Within r2SCAN meta-GGA, NiPt5 (Cmmm) is found to have a density of 19.46 g cm⁻³, a ΔE vs. competing phases of -3 meV/atom, an E_coh per atom of 5.58 eV per atom and a Fermi-level density of states of 1.03 per eV per atom.
Zn3MoN4 (Pmn2_1) was studied in r2SCAN meta-GGA, where its computed smallest direct gap equals 2.72 eV.
Within r2SCAN meta-GGA, K3BiO3 (P2_13) is found to have a formation energy from the elements of -1.51 eV per atom.
Within r²SCAN+rVV10, AgBi5Se8 (F-43m) is found to have a formation energy from the elements of -0.34 eV per atom.
Bi2ZnSnO8 (C2/c) was studied in r2SCAN meta-GGA, where its bulk modulus equals 152 GPa.
Within r²SCAN+U, Rb2NiTeO6 (P-3m1) is found to have a density of 4.56 g cm⁻³ and a ΔE vs. competing phases of 44 meV/atom.
Within r²SCAN+D3, RbNa(HNO3)6(NO3)2 (R3) is found to have a volume of 13.3 Å^3/atom.
Within r²SCAN+rVV10, ZnVO3F (Pca2_1) is found to have a rigidity modulus of 57 GPa and a Young's modulus E of 152 GPa.
Within r2SCAN meta-GGA, CaTbPd2P2 (P63/mmc) (remark: 4f moments left out) is found to have a net magnetic moment μ of 0.00 μB/atom.
Within a hydrogen-like model (on r²SCAN's band mass), N on O's site in LiBa2Sr2AgSc2HfO8Te2 (I-4m2) (remark: a hydrogen-like estimate) is found to have a dopant acceptor ionisation energy from the valence-band edge of 0.03 eV and a depth of the deepest CTL from the closest band edge of 0.03 eV.
YIrH6 (R-3m) was studied in r2SCAN meta-GGA, where its volume equals 8.4 Å^3/atom.
Within HSEsol, Sr3Th2Sn2As6 (P-3m1) is found to have a net magnetic moment μ of 0.00 μB/atom.
Ba4CaLaFe6O16 (P4/mmm) was studied in r²SCAN+U, where its density equals 5.98 g cm⁻³ and its ΔE vs. competing phases equals 6 meV/atom.
LiAuSi (F-43m) was studied in r2SCAN meta-GGA, where its volume equals 16.8 Å^3/atom.
Within r2SCAN meta-GGA, calcium metatantalate (CaTa2O6) (Pbcn) is found to have a rigidity modulus of 59 GPa and a Young's modulus E of 150 GPa.
Ca2Hf7O16 (P-31c) was studied in HSE06 hybrid DFT, where its computed bandgap energy equals 5.89 eV.